According to r2SCAN, Ba5Sr5Mg2 (C2/m) has a states at the Fermi level of 1.14 per eV per atom.